Calculated properties

crystal, space group, system, functional, remark, smallest-magnitude principal value of the ²⁹Si hyperfine tensor [MHz], ²⁹Si principal hyperfine coupling constant (intermediate in magnitude) [MHz], ²⁹Si HF tensor principal value Aii (largest in magnitude) [MHz]
diamond cubic silicon, -, "arsenic on a lattice site adjacent to platinum on a lattice site, charge -1, spin 1, about C3v symmetry, nucleus: Si with 4 Si at 2.36 Å, 7.69 Å from the atom with the most spin, mean of 6 alike", HSE06, "the ground state is unsure; sensitive to the k-mesh; rough, as it's sensitive to the k-mesh; the isotropic part lacks core polarization", -3.43, -3.52, -5.87
3C-SiC, F-43m, "vacancy of C, 3C polytype, charge +1, spin 1/2, about Cs symmetry, nucleus: Si with 4 C at 1.88 to 1.89 Å, 3.03 Å from the atom with the most spin, mean of 4 alike", HSE06, the isotropic part lacks core polarization, -8.92, -9.22, -13.1
alpha-quartz silica, -, "germanium incorporated on the silicon sublattice adjacent to interstitial oxygen, charge +1, spin 1/2, about C1 symmetry, nucleus: Si with 4 O at 1.60 to 1.63 Å, 4.71 Å from the atom with the most spin", HSE06, the isotropic part lacks core polarization, -0.05, -0.21, -0.99
beta-silicon nitride, -, "titanium incorporated on the silicon sublattice adjacent to a nitrogen-site vacancy, charge -3, spin 1, on the N site with 3 Si at a mean 1.74 Å, about Cs symmetry, nucleus: Si with 4 N at 1.67 to 1.77 Å, 2.95 Å from the atom with the most spin, mean of 2 alike", HSE06, the ground state is unsure; the isotropic part lacks core polarization, -7.99, -9.18, -10.0
zinc-blende Si0.5Ge0.5, -, "phosphorus incorporated on the silicon sublattice adjacent to hydrogen in an interstitial position, an ordered alloy, charge +1, spin 1/2, about C3v symmetry, nucleus: Si with 4 Ge at 2.39 to 2.40 Å, 5.79 Å from the atom with the most spin, mean of 3 alike", HSE06, this charge is never the stable one; the isotropic part lacks core polarization, -20.5, -21.0, -27.4